First-principles data

Calculations on CH3C(a) → CH2C(a) + H(a) on the Ru(10-11) facet with harmonic transition-state theory on optB88-vdW//rev-vdW-DF2 (remark: the same calculation in rev-vdW-DF2 missed its lab check on barriers) yield a log₁₀ of the forward rate constant kf (s⁻¹) at 200 °C of 6.4, a log₁₀ of the forward rate constant kf (s⁻¹) at 300 °C of 7.5, a log₁₀ of the forward rate constant kf (s⁻¹) at 400 °C of 8.2 and a log10 of the backward rate constant in site⁻¹ s⁻¹ at 300 °C and unit coverages of 8.1.

With harmonic transition-state theory on RPBE//rev-vdW-DF2, we obtain for the reaction cyclo[CH2CH2CHCHCH]* → CpH* + H* on Ru/Si-terminated CsCl-type RuSi(110) a log₁₀ of the forward rate constant kf (s⁻¹) at 200 °C of 8.5, a log₁₀ of the forward rate constant kf (s⁻¹) at 300 °C of 9.4, a log₁₀ of the forward rate constant kf (s⁻¹) at 400 °C of 10.1 and a log10 of the backward rate constant in site⁻¹ s⁻¹ at 300 °C and unit coverages of 9.5.

Calculations on the surface step CHCHCHCHCHCC* + O* → CCHCHCHCHCC* + OH* on the (110) face of molybdenum with harmonic transition-state theory on RPBE//rev-vdW-DF2 yield a log10 of the forward rate constant in s⁻¹ at 200 °C, per site at unit coverages of -3.6, a log10 of the forward rate constant in s⁻¹ at 300 °C, per site at unit coverages of -0.7, a log10 of the forward rate constant in s⁻¹ at 400 °C, per site at unit coverages of 1.3 and a log10 of the backward rate constant in site⁻¹ s⁻¹ at 300 °C and unit coverages of 6.4.

Calculations on Co(CO)3* dissociation to Co(CO)2* + CO* on CoSi2(111)-Si with harmonic transition-state theory on optB88-vdW//rev-vdW-DF2 (remark: the same calculation in rev-vdW-DF2 missed its lab check on barriers; no saddle, as the path falls straight to the products) yield a log₁₀ of the forward rate constant kf (s⁻¹) at 200 °C of 8.0, a log₁₀ of the forward rate constant kf (s⁻¹) at 300 °C of 8.7, a log₁₀ of the forward rate constant kf (s⁻¹) at 400 °C of 9.1 and a log10 of the backward rate constant in site⁻¹ s⁻¹ at 300 °C and unit coverages of 1.9.

Calculations on the reaction Al(iPr-amd)(CH3)2* → Al(iPr-amd)(CH3)* + CH3* on Al-terminated θ-CuAl2(001) (iPr-amd: N,N'-diisopropylacetamidinate) with harmonic transition-state theory on optB88-vdW//rev-vdW-DF2 (remark: the same calculation in rev-vdW-DF2 missed its lab check on barriers; the barrier may be too low, as DFT didn't follow the whole path) yield a log₁₀ of the forward rate constant kf (s⁻¹) at 200 °C of 8.9, a log₁₀ of the forward rate constant kf (s⁻¹) at 300 °C of 9.8, a log₁₀ of the forward rate constant kf (s⁻¹) at 400 °C of 10.4, a log10 of the backward rate constant in site⁻¹ s⁻¹ at 300 °C and unit coverages of 6.4 and a log10 of the reaction probability per gas-surface collision at 300 °C of -2.3.

With harmonic transition-state theory on rev-vdW-DF2, we obtain for CH3C(CH2)N(ads) → CH2C(CH2)N(ads) + H(ads) on Si-terminated NiSi2(111) (remark: this method missed its lab check on barriers) a log₁₀ of the forward rate constant kf (s⁻¹) at 200 °C of 3.3, a log₁₀ of the forward rate constant kf (s⁻¹) at 300 °C of 4.9, a log₁₀ of the forward rate constant kf (s⁻¹) at 400 °C of 6.0 and a log10 of the backward rate constant in site⁻¹ s⁻¹ at 300 °C and unit coverages of 4.8.

With harmonic transition-state theory on r²SCAN+rVV10//rev-vdW-DF2, we obtain for the reaction SiClCH2CHCH2* → CH2CHCH2* + SiCl* on Si-terminated PtSi(011) (axes b < a < c) (remark: the same calculation in rev-vdW-DF2 missed its lab check on barriers; the barrier may be far too high, as the path may not begin at the reactant's lowest pose) a log₁₀ of the forward rate constant kf (s⁻¹) at 200 °C of 5.5, a log₁₀ of the forward rate constant kf (s⁻¹) at 300 °C of 7.1, a log₁₀ of the forward rate constant kf (s⁻¹) at 400 °C of 8.1 and a log10 of the backward rate constant in site⁻¹ s⁻¹ at 300 °C and unit coverages of 8.9.

Calculations on the reaction Ir(EtCp)* + O* → Ir* + cyclo[C(CH2CH3)(O)CHCHCHCH]* on Ir(211) with harmonic transition-state theory on rev-vdW-DF2 (remark: this method missed its lab check on barriers; the saddle is only one stage's, and another may be higher; DFT didn't follow the whole path) yield a log10 of the forward rate constant in s⁻¹ at 200 °C, per site at unit coverages of -17.3, a log10 of the forward rate constant in s⁻¹ at 300 °C, per site at unit coverages of -12.2, a log10 of the forward rate constant in s⁻¹ at 400 °C, per site at unit coverages of -8.6 and a log10 of the backward rate constant in site⁻¹ s⁻¹ at 300 °C and unit coverages of -2.8.

Calculations on the reaction Ti(CH3)2* → Ti(CH3)* + CH3* on N/Ti-terminated TiN(100) with harmonic transition-state theory on optB88-vdW//rev-vdW-DF2 (remark: the same calculation in rev-vdW-DF2 missed its lab check on barriers) yield a log₁₀ of the forward rate constant kf (s⁻¹) at 200 °C of -1.2, a log₁₀ of the forward rate constant kf (s⁻¹) at 300 °C of 1.7, a log₁₀ of the forward rate constant kf (s⁻¹) at 400 °C of 3.7 and a log10 of the backward rate constant in site⁻¹ s⁻¹ at 300 °C and unit coverages of 12.3.

Calculations on the reaction AlHI2* → AlI2* + H* on Al-terminated Al3Ti(110) with harmonic transition-state theory on rev-vdW-DF2 (remark: this method missed its lab check on barriers) yield a log₁₀ of the forward rate constant kf (s⁻¹) at 200 °C of 9.6, a log₁₀ of the forward rate constant kf (s⁻¹) at 300 °C of 10.3, a log₁₀ of the forward rate constant kf (s⁻¹) at 400 °C of 10.8, a log10 of the backward rate constant in site⁻¹ s⁻¹ at 300 °C and unit coverages of 10.1 and a log10 of the reaction probability per gas-surface collision at 300 °C of 0.0.

Calculations on CH2OH* dissociation to CH2* + OH* on Mo5Si3(110)-Si with harmonic transition-state theory on RPBE//rev-vdW-DF2 yield a log₁₀ of the forward rate constant kf (s⁻¹) at 200 °C of 8.1, a log₁₀ of the forward rate constant kf (s⁻¹) at 300 °C of 8.9, a log₁₀ of the forward rate constant kf (s⁻¹) at 400 °C of 9.5 and a log10 of the backward rate constant in site⁻¹ s⁻¹ at 300 °C and unit coverages of -3.5.

With harmonic transition-state theory on rev-vdW-DF2, we obtain for the reaction SiH2CH3(a) → SiHCH3(a) + H(a) on RhSi(011) in the MnP structure with Si termination (axes b < a < c) (remark: this method missed its lab check on barriers) a log₁₀ of the forward rate constant kf (s⁻¹) at 200 °C of 11.3, a log₁₀ of the forward rate constant kf (s⁻¹) at 300 °C of 11.6, a log₁₀ of the forward rate constant kf (s⁻¹) at 400 °C of 11.8 and a log10 of the backward rate constant in site⁻¹ s⁻¹ at 300 °C and unit coverages of 10.5.

Calculations on the decomposition of adsorbed Mo(C6H6)(NH3) to adsorbed Mo(NH3) and C6H6 over the Mo/N-terminated (001) surface of β-Mo2N with harmonic transition-state theory on r²SCAN+rVV10//rev-vdW-DF2 (remark: the same calculation in rev-vdW-DF2 missed its lab check on barriers; close to its periodic image, so may depend on the cell's size) yield a log₁₀ of the forward rate constant kf (s⁻¹) at 200 °C of 3.7, a log₁₀ of the forward rate constant kf (s⁻¹) at 300 °C of 5.4 and a log₁₀ of the forward rate constant kf (s⁻¹) at 400 °C of 6.7.

Calculations on surface decomposition of CH3CH* to CH3C* + H* on the Si termination of tetragonal-phase WSi2(112) with harmonic transition-state theory on r²SCAN+rVV10//rev-vdW-DF2 (remark: the same calculation in rev-vdW-DF2 missed its lab check on barriers; the surface itself rearranges) yield a log₁₀ of the forward rate constant kf (s⁻¹) at 200 °C of 5.2, a log₁₀ of the forward rate constant kf (s⁻¹) at 300 °C of 6.6 and a log₁₀ of the forward rate constant kf (s⁻¹) at 400 °C of 7.6.

With harmonic transition-state theory on optB88-vdW//rev-vdW-DF2, we obtain for the formation of surface-bound Ta(N(CH3)2)3 and N(CH3)2 fragments from adsorbed Ta(N(CH3)2)4 on the (10-12) face of TaSi2 terminated by Si atoms (remark: the same calculation in rev-vdW-DF2 missed its lab check on barriers) a log₁₀ of the forward rate constant kf (s⁻¹) at 200 °C of 7.1, a log₁₀ of the forward rate constant kf (s⁻¹) at 300 °C of 8.1, a log₁₀ of the forward rate constant kf (s⁻¹) at 400 °C of 8.8 and a log10 of the backward rate constant in site⁻¹ s⁻¹ at 300 °C and unit coverages of -6.7.

With harmonic transition-state theory on rev-vdW-DF2, we obtain for the reaction Rh(CH2CHCH2)(CO)2* → Rh(CH2CHCH2)(CO)* + CO* on Rh(211) (remark: this method missed its lab check on barriers) a log₁₀ of the forward rate constant kf (s⁻¹) at 200 °C of 12.0, a log₁₀ of the forward rate constant kf (s⁻¹) at 300 °C of 12.2, a log₁₀ of the forward rate constant kf (s⁻¹) at 400 °C of 12.4, a log10 of the backward rate constant in site⁻¹ s⁻¹ at 300 °C and unit coverages of 8.5 and a log10 of the reaction probability per gas-surface collision at 300 °C of 0.0.

With harmonic transition-state theory on rev-vdW-DF2, we obtain for the reaction Al(C2H5)2(Cp)* → Al(C2H5)2* + (Cp)* on Al-terminated RuAl(100) (remark: this method missed its lab check on barriers) a log₁₀ of the forward rate constant kf (s⁻¹) at 200 °C of 8.5, a log₁₀ of the forward rate constant kf (s⁻¹) at 300 °C of 9.4, a log₁₀ of the forward rate constant kf (s⁻¹) at 400 °C of 10.0, a log10 of the backward rate constant in site⁻¹ s⁻¹ at 300 °C and unit coverages of 9.3 and a log10 of the reaction probability per gas-surface collision at 300 °C of 0.0.

With harmonic transition-state theory on rev-vdW-DF2, we obtain for the elementary step *ZnCl + *H → *Zn + *HCl over Co(0001) (remark: this method missed its lab check on barriers; probably too high; only an estimate, as no saddle converged) a log10 of the forward rate constant in s⁻¹ at 200 °C, per site at unit coverages of -3.9, a log10 of the forward rate constant in s⁻¹ at 300 °C, per site at unit coverages of -0.6, a log10 of the forward rate constant in s⁻¹ at 400 °C, per site at unit coverages of 1.7 and a log10 of the backward rate constant in site⁻¹ s⁻¹ at 300 °C and unit coverages of 11.3.

With harmonic transition-state theory on RPBE//rev-vdW-DF2, we obtain for CH3CCHCCH3(a) → CH3CCHCCH2(a) + H(a) on NiAl(110)-Al/Ni a log₁₀ of the forward rate constant kf (s⁻¹) at 200 °C of 7.3, a log₁₀ of the forward rate constant kf (s⁻¹) at 300 °C of 8.2, a log₁₀ of the forward rate constant kf (s⁻¹) at 400 °C of 8.8 and a log10 of the backward rate constant in site⁻¹ s⁻¹ at 300 °C and unit coverages of 7.9.

Calculations on the reaction MoF5* + SiCl3* → MoF4* + SiCl3F* on Si-terminated hexagonal MoSi2(10-11) with harmonic transition-state theory on r²SCAN+rVV10//rev-vdW-DF2 (remark: the same calculation in rev-vdW-DF2 missed its lab check on barriers; the surface itself rearranges; further bonds break past the saddle) yield a log10 of the forward rate constant in s⁻¹ at 200 °C, per site at unit coverages of -3.8, a log10 of the forward rate constant in s⁻¹ at 300 °C, per site at unit coverages of -0.7, a log10 of the forward rate constant in s⁻¹ at 400 °C, per site at unit coverages of 1.4 and a log10 of the backward rate constant in site⁻¹ s⁻¹ at 300 °C and unit coverages of -2.5.

With harmonic transition-state theory on optB88-vdW//rev-vdW-DF2, we obtain for CHNH(a) → CNH(a) + H(a) on the Cu(111) facet (remark: the same calculation in rev-vdW-DF2 missed its lab check on barriers) a log₁₀ of the forward rate constant kf (s⁻¹) at 200 °C of 4.7, a log₁₀ of the forward rate constant kf (s⁻¹) at 300 °C of 6.3, a log₁₀ of the forward rate constant kf (s⁻¹) at 400 °C of 7.5 and a log10 of the backward rate constant in site⁻¹ s⁻¹ at 300 °C and unit coverages of 5.6.

Calculations on decomposition of adsorbed Al(CH3)3 to adsorbed Al(CH3)2 and adsorbed CH3 on the Ni(111) surface with harmonic transition-state theory on optB88-vdW//rev-vdW-DF2 (remark: the same calculation in rev-vdW-DF2 missed its lab check on barriers; it probably has a faster way to split; no saddle, as the path falls straight to the products) yield a log₁₀ of the forward rate constant kf (s⁻¹) at 200 °C of 12.5, a log₁₀ of the forward rate constant kf (s⁻¹) at 300 °C of 12.4, a log₁₀ of the forward rate constant kf (s⁻¹) at 400 °C of 12.4, a log10 of the backward rate constant in site⁻¹ s⁻¹ at 300 °C and unit coverages of 9.2 and a log10 of the reaction probability per gas-surface collision at 300 °C of 0.0.

With harmonic transition-state theory on rev-vdW-DF2, we obtain for B–N bond scission of BN* to B* + N* over the Ni/Si termination of NiSi(111) (remark: this method missed its lab check on barriers; the barrier may be far too high, as the path may not begin at the reactant's lowest pose) a log₁₀ of the forward rate constant kf (s⁻¹) at 200 °C of -3.0, a log₁₀ of the forward rate constant kf (s⁻¹) at 300 °C of -0.1 and a log₁₀ of the forward rate constant kf (s⁻¹) at 400 °C of 1.9.

With harmonic transition-state theory on rev-vdW-DF2, we obtain for H2O(a) → OH(a) + H(a) on CoAl(110)-Al/Co (remark: this method missed its lab check on barriers) a log₁₀ of the forward rate constant kf (s⁻¹) at 200 °C of 9.1, a log₁₀ of the forward rate constant kf (s⁻¹) at 300 °C of 9.6, a log₁₀ of the forward rate constant kf (s⁻¹) at 400 °C of 10.0, a log10 of the backward rate constant in site⁻¹ s⁻¹ at 300 °C and unit coverages of -0.2 and a log10 of the reaction probability per gas-surface collision at 300 °C of -1.8.

Calculations on the reaction AlH2(N(CH3)3)* → AlH(N(CH3)3)* + H* on Al/Ir-terminated IrAl(110) with harmonic transition-state theory on optB88-vdW//rev-vdW-DF2 (remark: the same calculation in rev-vdW-DF2 missed its lab check on barriers; a bond is so stretched that an adsorbate may be little more than its pieces) yield a log₁₀ of the forward rate constant kf (s⁻¹) at 200 °C of 11.1, a log₁₀ of the forward rate constant kf (s⁻¹) at 300 °C of 11.4, a log₁₀ of the forward rate constant kf (s⁻¹) at 400 °C of 11.7 and a log10 of the backward rate constant in site⁻¹ s⁻¹ at 300 °C and unit coverages of 10.2.